DFT results

* magnesium aluminate spinel (space group Fd-3m), Si_i: DD-RSH-CAM (remark: the guest may have taken a host atom's site) shortest Si–O bond length, q = +4 1.76 Å
* wurtzite zinc oxide (space group P63mc), Si_O: DD-RSH-CAM shortest Si–O bond length, q = +6 1.62 Å, magnitude of the Si displacement from its lattice site for defect charge +6 2.66 Å, magnitude of the Si displacement from its lattice site for defect charge +4 2.74 Å, magnitude of the Si displacement from its lattice site for defect charge +2 2.90 Å
* ordered inverse spinel zinc orthostannate (space group P4122), Si_Sn: HSE06 (remark: this charge state isn't settled) shortest Si–O bond length, q = +2 1.73 Å, magnitude of the Si displacement from its lattice site for defect charge +2 0.29 Å, shortest Si–O bond length, q = 0 1.79 Å, magnitude of the Si displacement from its lattice site for defect charge 0 0.03 Å